HSE06 predicts that C at an interstitial site near the interface between (0001)-oriented 4H-SiC and its Al₂O₃ overlayer (1.0 Å into the amorphous Al2O3 from interface 1, the Si face, (0001), of 4H-SiC against Al2O3, bonded to 1 O + 1 Si at charge +2, bonded to 1 Al + 1 H + 1 O + 1 Si at charge -2) (remark: one site in one model; includes a wider rearrangement of the stack; the defect moves or rebonds away from this site; this method missed its lab check; includes rebonding) has a vertical charge transition level (charge 0 to -1) above the valence-band maximum of 4H-SiC of 3.48 eV, an E_relax after vertical transition (0 → -1) of 1.38 eV, a vertical charge transition level (charge -1 to 0) above the valence-band maximum of 4H-SiC of 0.74 eV, an E_relax after vertical transition (-1 → 0) of 1.36 eV and a mass-weighted displacement ΔQ between charge states 0 and -1 of 13.7 amu^½ Å.
HSE06 gives V_Si near the interface of SiO₂ on the 4H polytype of SiC, (112̄0) face (at a depth of 2.3 Å in the 4H-SiC from interface 1, site bound to 4 C) (remark: one site in one model; the defect moves or rebonds away from this site; its rebonding leaves an atom further out short of a bond; this method missed its lab check) a vertical charge transition level (charge +2 to +1) above the valence-band maximum of 4H-SiC of 1.49 eV, an E_relax after vertical transition (+2 → +1) of 0.39 eV, a vertical charge transition level (charge +1 to +2) above the valence-band maximum of 4H-SiC of 0.73 eV, an E_relax after vertical transition (+1 → +2) of 0.38 eV and a mass-weighted displacement ΔQ between charge states +2 and +1 of 0.8 amu^½ Å.